With r2SCAN, we obtain for intermetallic MnCoGa (P3m1) (remark: 64% if the elements aren't told apart) a share of the equilibrium shape on its main form of face of 35 %.
With r2SCAN, we obtain for Fe₃Co₃Si₂ (iron cobalt silicide) (R3m) (remark: 64% if the elements aren't told apart) a share of the equilibrium shape on its main form of face of 32 %.
With r²SCAN+rVV10, we obtain for La₈P₄S₃ (C2/m) (remark: 99% if the elements aren't told apart) a share of the equilibrium shape on its main form of face of 33 %.
Calculations on MnFe₃Si₄ (manganese iron silicide) (R3) with PBEsol (remark: 29% if the elements aren't told apart) yield a share of the equilibrium shape on its main form of face of 20 %.
With r²SCAN+rVV10, we obtain for Sc4TiN5 (I4/mmm) (remark: 100% if the elements aren't told apart) a share of the equilibrium shape on its main form of face of 67 %.
With r2SCAN, we obtain for intermetallic Mn₁₃Fe₃ (Amm2) (remark: 52% if the elements aren't told apart) a share of the equilibrium shape on its main form of face of 39 %.
Calculations on Fe5Co4Ge (R-3m) with r2SCAN (remark: 47% if the elements aren't told apart) yield a share of the equilibrium shape on its main form of face of 29 %.
Calculations on Sc₈As₃Se₄ (C2/m) with r2SCAN (remark: 67% if the elements aren't told apart) yield a share of the equilibrium shape on its main form of face of 34 %.
Calculations on intermetallic Fe₂Co₅Ni₅ (C2/m) with r2SCAN (remark: 59% if the elements aren't told apart) yield a share of the equilibrium shape on its main form of face of 30 %.
Calculations on Sc₃SiS₂ (C2/m) with r2SCAN (remark: 100% if the elements aren't told apart) yield a share of the equilibrium shape on its main form of face of 67 %.
Calculations on Sc₃SiSe₂ (C2/c) with r2SCAN (remark: 100% if the elements aren't told apart) yield a share of the equilibrium shape on its main form of face of 67 %.
Calculations on Zr5BN4 (I4/m) with r2SCAN (remark: 94% if the elements aren't told apart) yield a share of the equilibrium shape on its main form of face of 61 %.
With r2SCAN, we obtain for Mg5Al7O16 (P2/m) (remark: 72% if the elements aren't told apart) a share of the equilibrium shape on its main form of face of 42 %.
With r²SCAN+rVV10, we obtain for Sc₃TiN₄ (scandium titanium nitride) (Cmmm) (remark: 100% if the elements aren't told apart) a share of the equilibrium shape on its main form of face of 67 %.
Calculations on Sc₅Sb₄Se (Immm) with r2SCAN (remark: 100% if the elements aren't told apart) yield a share of the equilibrium shape on its main form of face of 67 %.
With r2SCAN, we obtain for Cu₇Si₂ (copper silicide) (P-3m1) (remark: 52% if the elements aren't told apart) a share of the equilibrium shape on its main form of face of 23 %.
With r2SCAN, we obtain for intermetallic NbFeAl (Cmcm) (remark: 32% if the elements aren't told apart) a share of the equilibrium shape on its main form of face of 25 %.
With r²SCAN+rVV10, we obtain for In₄Se₃S₂ (P2₁/m) a share of the equilibrium shape on its main form of face of 50 %, a flatness of the equilibrium shape of 2.56 and a sphericity of the equilibrium shape of 0.78.
Calculations on Er₅P₄Se (Immm) with r2SCAN (remark: 96% if the elements aren't told apart) yield a share of the equilibrium shape on its main form of face of 61 %.
With r2SCAN, we obtain for intermetallic TiCoNi₂ (Amm2) (remark: 33% if the elements aren't told apart) a share of the equilibrium shape on its main form of face of 23 %.
Calculations on TaMgLaSrO₆ (Pc) with r2SCAN yield a share of the equilibrium shape on its main form of face of 21 %.
With r²SCAN+rVV10, we obtain for SrLa₅Se₈ (strontium lanthanum selenide) (I-4) (remark: 57% if the elements aren't told apart) a share of the equilibrium shape on its main form of face of 23 %.
Calculations on La₃BiTe₂ (lanthanum bismuth telluride) (Cmmm) with r²SCAN+rVV10 (remark: 100% if the elements aren't told apart) yield a share of the equilibrium shape on its main form of face of 34 %.
Calculations on La₂CoIrO₆ (lanthanum cobalt iridium oxide) (P2₁/c) with r2SCAN (remark: 34% if the elements aren't told apart) yield a share of the equilibrium shape on its main form of face of 20 %.
With r²SCAN+rVV10, we obtain for Sc₅Hf₅Si₆ (scandium hafnium silicide) (Amm2) (remark: 45% if the elements aren't told apart) a share of the equilibrium shape on its main form of face of 30 %.
Calculations on Ag3V4O12 (P1) with r2SCAN yield a share of the equilibrium shape on its main form of face of 30 %.
With r2SCAN, we obtain for intermetallic Fe₃Pd₈ (C2/m) (remark: 65% if the elements aren't told apart) a share of the equilibrium shape on its main form of face of 33 %.
With r2SCAN, we obtain for intermetallic Hf₃TaGa₂ (Fmm2) (remark: 60% if the elements aren't told apart) a share of the equilibrium shape on its main form of face of 33 %.
With r²SCAN+rVV10, we obtain for Cu8Ge (Cmcm) (remark: 40% if the elements aren't told apart) a share of the equilibrium shape on its main form of face of 25 %.
With r²SCAN+rVV10, we obtain for Zn₃In₂Se₆ (zinc indium selenide) (Cm) (remark: with most of the surface rearranged) a share of the equilibrium shape on its main form of face of 32 % and a flatness of the equilibrium shape of 1.07.
Calculations on intermetallic Mn₃Co₃Ga₂ (R3m) with r2SCAN (remark: 49% if the elements aren't told apart) yield a share of the equilibrium shape on its main form of face of 26 %.
Calculations on Ta2NbS6 (Cmcm) with r2SCAN yield a share of the equilibrium shape on its main form of face of 85 % and an elongation of the equilibrium shape of 1.08.